{"compound": "Li₂GaVO₄ (lithium gallium vanadium oxide)", "space_group": "C2/m", "method": "PET-OMat-S (machine-learned potential)", "bulk modulus B [GPa]": 122}
{"compound": "CdSe", "space_group": "P63/mmc", "lab value": "CdSe (P63mc): bulk modulus 53 GPa", "method": "PET-OMat-S (machine-learned potential)", "bulk modulus B [GPa]": 60}
{"compound": "1T-hafnium(IV) sulfide", "space_group": "P-3m1", "lab value": "bulk modulus 31.9 GPa", "method": "PET-OMAD-S+D3(BJ) (machine-learned potential)", "bulk modulus B [GPa]": 50}
{"compound": "BaHgO₂ (barium mercury oxide)", "space_group": "R-3m", "method": "PBE+D3(BJ)", "bulk modulus B [GPa]": 48}
{"compound": "Al7As3PSb3", "space_group": "P1", "method": "PET-OMat-S+D3(BJ) (machine-learned potential)", "bulk modulus B [GPa]": 66}
{"compound": "Co-Ni-Al compound CoNiAl₂", "space_group": "Fm-3m", "method": "DFT-r2SCAN", "bulk modulus B [GPa]": 173}
{"compound": "cubic perovskite CaNbO₃", "space_group": "Pm-3m", "method": "DFT-r2SCAN", "bulk modulus B [GPa]": 194}
{"compound": "ordered In₀.₅Sc₀.₂₅Al₀.₂₅N", "space_group": "P3m1", "method": "SevenNet-0 (machine-learned potential)", "bulk modulus B [GPa]": 138}
{"compound": "BaSrSbCl", "space_group": "P4/mmm", "method": "PET-OMat-S (machine-learned potential)", "bulk modulus B [GPa]": 28}
{"compound": "RuNiSi (ruthenium nickel silicide)", "space_group": "F-43m", "method": "SevenNet-l3i5 (machine-learned potential)", "remark": "doubtful: the cell is unstable against strain in DFT", "bulk modulus B [GPa]": 323}
{"compound": "Ga2NP", "space_group": "P-4m2", "method": "MACE-MPA-0 (machine-learned potential)", "bulk modulus B [GPa]": 80}
{"compound": "BaO₆BrCl", "space_group": "Cc", "method": "MACE-MPA-0+D3(BJ) (machine-learned potential)", "bulk modulus B [GPa]": 18}
{"compound": "CsKAgSbCl₆", "space_group": "P4₂/mmc", "method": "PET-OMat-S (machine-learned potential)", "bulk modulus B [GPa]": 21}
{"compound": "B2 FeRh", "space_group": "Pm-3m", "method": "DFT-PBE", "bulk modulus B [GPa]": 198}
{"compound": "FePtB (iron platinum boride)", "space_group": "Cm", "method": "MACE-MPA-0 (machine-learned potential)", "bulk modulus B [GPa]": 198}
{"compound": "TaMo3S8", "space_group": "P-6m2", "method": "GFN1-xTB (tight binding)", "bulk modulus B [GPa]": 56}